crystal  symmetry  case  functional  κ_L ∥ a (within one 100 nm grain) [W/m-K]  lattice thermal conductivity along the b axis within a single 100 nm grain [W/m-K]  c-axis κ_ph within one 100 nm crystallite [W/m-K]
Ba6TeS5  C2/m  at 300 K  r2SCAN+rVV10  1.9  1.6  1.9